Simulation summary

According to optB88-vdW, MoCuAl2 in #123 has a near-Fermi-level density of states (DOS, window half-width ≈ 0.2 eV) of 0.602 states/eV per atom, a Fermi velocity averaged over the Fermi surface of 3.373 10⁵ m/s, a spin polarization ratio near the Fermi energy of 6.15 % and a largest local magnetic moment (spin contribution) of 0.274 μB.
At the r2SCAN meta-GGA level, RhPt2Pd in P4/mmm shows a near-Fermi-level density of states (DOS, window half-width ≈ 0.2 eV) of 1.880 states/eV per atom and a Fermi velocity averaged over the Fermi surface of 2.846 10⁵ m/s.
According to vdW-DF2, NbZr3C4 in #47 (at the lattice parameters of NbTi3C4) has a near-Fermi-level density of states (DOS, window half-width ≈ 0.2 eV) of 0.224 states/eV per atom.
According to DFT-LDA, Zr3Pd2Zn in #99 has a near-Fermi-level density of states (DOS, window half-width ≈ 0.2 eV) of 0.835 states/eV per atom.